Simulation summary

TaV3O6 in R3 by r2SCAN+U => net spin moment 0.20 μ_B/atom
Mg2AsI5Br2 in P-1, no. 2 by hybrid DFT (HSE06) => net spin moment 0.00 μ_B/atom